First-principles data

Compound, Symmetry, System, Theory, Remark, Result
MnNbO3, P-1, -, hybrid DFT (HSE06), -, high-frequency relative permittivity 5.58; refr. index 2.36; double refraction 0.412; electronic zero-frequency reflectivity R(0) 0.164; optical polarizability 8.48 Å³ per formula unit
Ba5Bi3F, I4/mcm, -, r²SCAN+rVV10 and r²SCAN, -, position of the strongest Raman peak 70 1/cm; strongest Raman peak area as % of total spectral area 37; Raman scattering efficiency of the most intense mode 11000 ×10⁻⁹ per cm per sr; Raman scattering efficiency integrated over the whole spectrum 31000 ×10⁻⁹ per cm per sr; average high-frequency dielectric constant ε_∞ 10.11
Ag6MgS4, P42/nmc, -, DFT (r2SCAN), has imaginary modes; without LO-TO splitting, ω_max(Γ) 387 1/cm
S5V3, "P-1, #2", -, DFT (r2SCAN), has imaginary modes, frequency of the most unstable phonon mode -144 1/cm; highest lattice vibrational frequency 407 1/cm
beta-B2O3, -, -, DFT (r2SCAN), -, largest component of the Pockels tensor 0.42 pm/V; largest EO figure of merit n³r 2.13 pm/V; highest n³r normalized by the relative permittivity in the field direction 0.34 pm/V
elpasolite Cs2F6NaSc, -, holes, r²SCAN + spin-orbit coupling, "The holes are so heavy that they may hop rather than move in bands, which the calculation assumes", Seebeck coefficient α for a doping density of 1e+18/cm³ at 900 K 944 μV K⁻¹; Seebeck coefficient α for a doping density of 1e+19/cm³ at 900 K 745 μV K⁻¹; Seebeck coefficient α for a doping density of 1e+20/cm³ at 900 K 547 μV K⁻¹; Seebeck coefficient α for a doping density of 1e+21/cm³ at 900 K 349 μV K⁻¹
HfO8Si2Zr, "I-4m2, #119", evaluated at temperature T = 300 K, DFT (r2SCAN), -, median mean free path Λ of thermal energy carriers 71 nm; median group velocity of heat-carrying phonons 3.9 km s⁻¹; median lifetime of heat-carrying phonons 16 ps
CaCu2O4, "Pmna, #53", evaluated at temperature T = 600 K, DFT (r2SCAN), -, "v_median of heat carriers along the axis of smallest κ 2.1 km s⁻¹; median phonon lifetime (heat-carrying modes, minimum-κ direction) 6.0 ps"